Simulation summary

We ran r²SCAN on MnCo2Ge in Fm-3m (at 5 GPa) (remark: without LO-TO splitting) and found that its top optical phonon is 294 cm⁻¹. When chalcopyrite AgInTe2 (biaxial ε∥ = -0.8%, (100) plane) is calculated with evGW0@r2SCAN, the calculated smallest direct gap is 0.917 eV. Experimentally, unstrained AgInTe2 (I-42d) has a smallest direct gap of 1.12 eV (300 K, absorption). We ran WC on SrCaAuSb in I-4m2 and found that its highest zone-centre vibration of the computed cell is 189.9 cm⁻¹. When Zr2Pd2Ag2InAl in P-4m2 is calculated with r2SCAN+SOC, the volume is 17.8 Å³ per atom. When LiYS2 in P3m1 is calculated with GGA-PBEsol (remark: doubtful), the mean electron mass is 0.85 electron masses. When CdZn3Si2O8 in R-3m is calculated with LMBJ, the calculated band gap is 4.29 eV. We ran mBJ on RbY2InS4 in P-6m2 (biaxial ε∥ = -2%, (11-20) plane) and found that its calculated band gap is 2.05 eV. When AgAlTe2 in I-42d is calculated with PET-MAD-S 1.6 (machine-learned potential), the lowest optical phonon at the zone centre (negative if imaginary) is 35.90 cm⁻¹. When GaSb2BAs4 in P3m1 is calculated with r2SCAN-L, the density of states within about 0.2 eV of the Fermi level is 0.409 states/eV per atom. We ran PET-MAD-S 1.6 (machine-learned potential) on WRu3AlGa in I4/mmm and found that its bulk modulus is 217 GPa. When InSn in P21/m is calculated with GGA-PBEsol, the density of states within about 0.2 eV of the Fermi level is 0.463 states/eV per atom, the mean Fermi velocity is 11.23 10⁵ m/s, the Drude plasma energy (mean over directions) is 10.03 eV and the resistivity times mean free path, ρλ (mean over directions) is 7.034 10⁻¹⁶ Ω m². We ran SevenNet-l3i5 (machine-learned potential) on ScNbO4 in I41/a and found that its lowest optical phonon at the zone centre (negative if imaginary) is 72.64 cm⁻¹. When CaMgAgY in F-43m is calculated with PET-OMat-S (machine-learned potential), the shear modulus (Hill average) is 17.82 GPa, the Young's modulus (Hill average) is 46.37 GPa, the elastic constant C11 is 52.74 GPa, the elastic constant C12 is 31.94 GPa, the elastic constant C44 is 25.56 GPa and the Poisson's ratio (Hill average) is 0.301. When Ge4C in R3m (biaxial ε∥ = +3%, (0001) plane) is calculated with AM05, the density of states within about 0.2 eV of the Fermi level is 0.107 states/eV per atom. When TiCuIn in P63/mmc is calculated with HSE, the volume is 16.7 Å³ per atom. When LiAuPbTe2 in P2/c is calculated with r²SCAN, the mean electronic relative permittivity is 10.71 and the long-wavelength refractive index (mean over directions) is 3.273. When Hf6PtAl2 in P-62m is calculated with rMS-RPBEl, the calculated band gap is 0.00 eV. We ran SevenNet-l3i5 (machine-learned potential) on SnB2TiO6 in R-3 and found that its energy of formation is -2.36 eV per atom. When Si4C3Ge in Pmm2 (at 3 GPa) is calculated with GGA-PBEsol, the density of states within about 0.2 eV of the Fermi level is 0.100 states/eV per atom. We ran PBEsol+D3(BJ) on MgLu2GeO6 in R3 (-1.2% biaxial strain in the (0001) plane) and found that its calculated band gap is 4.22 eV. We ran HSE on Cu2MnGeSe3Te in Cm and found that its largest spin moment on one atom is 4.553 μB. When Zn3PdAg in C2/c (constrained to the Ni3PdAg lattice) is calculated with r²SCAN, the lowest optical phonon at the zone centre (negative if imaginary) is 64.23 cm⁻¹. When CdHgSTe in R3m (biaxial ε∥ = -2.4%, (10-10) plane) is calculated with HISS, the calculated smallest direct gap is 0.195 eV, the energy relative to the unstrained cell is 8.922 meV/atom and the mean in-plane stress, positive in tension is -1.964 GPa. When HfSeTe in P3m1 is calculated with MVS, the calculated band gap is 0.39 eV.